First-principles data

Formula	Space group	System	Method	Result
Al2CoIr2FeTa2	P-4m2, No. 115	-	MVS	calculated band gap E_g 0.00 eV
Mg6CdAl	P4/mmm	on the lattice of Mg6InAl	r2SCAN	density of states within about 0.2 eV of the Fermi energy 0.372 states/eV per atom
Cu3Au2Ca2	C2/m, No. 12	-	PET-MAD-S 1.6 (machine-learned potential)	volume 18.8 Å3/atom
AuV2	C2/m, No. 12	biaxially strained by +1% in the (100) plane, cell otherwise fixed	PBEsol	density of states within about 0.2 eV of the Fermi energy 0.997 states/eV per atom; strain energy per atom 3.612 meV/atom; half-trace of the in-plane stress tensor (compression negative) 3.952 GPa